DFT results

When a (311) slab of cubic Laves phase ZrNi2 (NSP calculation) is calculated with r²SCAN, the work function is 4.08 eV.
We ran r²SCAN on a (301) slab of orthorhombic TaMnAl (#74) and found that its work function is 4.16 eV.
When a (10-12) slab of hexagonal YAlB4 (#191) is calculated with r²SCAN, the work function is 3.73 eV.
When a (130) slab of orthorhombic Ti4BN2 (#63) is calculated with r²SCAN, the work function is 3.78 eV.
We ran r²SCAN on a (001) slab of orthorhombic CoNiGe (#62) and found that its work function is 4.60 eV.
We ran r2SCAN+rVV10 on a (110) slab of tetragonal ScHg2Sn (#123) and found that its work function is 4.20 eV.
We ran r²SCAN on a (0001) slab of trigonal Ba2Ni3 (#164) and found that its work function is 2.71 eV.
We ran r²SCAN on a (103) slab of orthorhombic YFeRu (#74) and found that its work function is 3.45 eV.
We ran GGA-PBEsol on a (121) slab of orthorhombic Ti3BO (#62) and found that its work function is 3.13 eV.
We ran r²SCAN on a (213) slab of tetragonal MnAl3 (#139) and found that its work function is 4.25 eV.
We ran r²SCAN on the (100) surface of Cu8O11 (Fdd2) and found that its work function is 6.59 eV.
When a (121) slab of tetragonal W4Tc (#87) is calculated with r²SCAN, the work function is 4.85 eV.
We ran r²SCAN on a (011) slab of monoclinic niobium dioxide (NbO2) (#14) and found that its work function is 3.66 eV.
We ran r²SCAN on a (30-32) slab of hexagonal YRhSb (#189) and found that its work function is 3.72 eV.
We ran r²SCAN on a (100) slab of cubic V3Mn3Fe4Si2C2 (#216) and found that its work function is 3.82 eV.
We ran r²SCAN on a (10-3) slab of monoclinic cobalt monosilicide (CoSi) (#14) (NSP calculation) and found that its work function is 4.96 eV. In experiments on CoSi (P213), the work function is 4.87 eV (polycrystal).